Calculated properties

Formula & Symmetry & Functional & Remark & Calculated band gap [eV] \\
\hline
C$_{14}$H$_{12}$BrNO$_{2}$ & Pc, #7 & r2SCAN+rVV10 & - & 2.20 \\
C$_{16}$H$_{8}$F$_{8}$I$_{4}$S$_{2}$ & P-1, #2 & r2SCAN+rVV10 & - & 3.31 \\
quadruple perovskite Cr4Cu3CeO12 & - & HSE06 & - & 0.71 \\
Pb$_{3}$MgBr$_{8}$ & R-3m, #166 & HSE06 & - & 3.67 \\
Cs3LiTh2S6 & C2/m & HSE06 & - & 3.58 \\
RbY$_{2}$CuTe$_{4}$ & Cmcm, #63 & r2SCAN+rVV10 & - & 0.75 \\
C$_{16}$H$_{24}$O$_{6}$ & P-1, #2 & HSE06 & - & 4.32 \\
CsAsH$_{2}$ & Pmmn, #59 & HSE06 & - & 2.53 \\
K$_{2}$Pd$_{2}$S$_{4}$U & No. 12 & HSE06 & - & 0.26 \\
CuGaRhO$_{4}$ & Imma, #74 & r2SCAN+U & - & 0.23 \\
C$_{21}$H$_{15}$ClO & Cc, #9 & HSE06 & - & 2.89 \\
NaZr$_{3}$Te$_{6}$ & P-3m1, #164 & r2SCAN+rVV10 & - & 0.00 \\
FeNb2VSe10 & Pm & HSE06 & - & 0.00 \\
MgV$_{3}$O$_{6}$ & P1, #1 & HSE06 & - & 1.72 \\
BaRh2O4 & Pmmn & HSE06 & - & 3.20 \\
Co$_{2}$Ni$_{3}$Pd & R-3m, #166 & HSE06 & - & 0.00 \\
BaZnAlSi$_{2}$ & I-4m2, #119 & r2SCAN & - & 0.00 \\
VFeB & P-62m, #189 & r2SCAN & - & 0.00 \\
CaMn$_{4}$Se$_{8}$ & R-3m, #166 & HSE06 & - & 0.00 \\
Ti3Ni2In3 & P-62m & r2SCAN & - & 0.00 \\
Ba$_{2}$LaNpO$_{6}$ & P2$_{1}$/c, #14 & r2SCAN+U & - & 1.79 \\
PrBr$_{2}$ & R3m, #160 & r2SCAN+rVV10 & 4f levels left out & 0.41 \\
In$_{3}$(PO$_{4}$)$_{2}$ & I-43d, #220 & HSE06 & - & 4.48 \\
NiPtZn$_{3}$Sn$_{2}$ & P6$_{3}$/mmc, #194 & HSE06 & - & 0.00 \\